Compound  Space group  Method  Atomic volume [Å³/atom]
hexagonal CoRh intermetallic  P-6m2  DFT (PBE)  13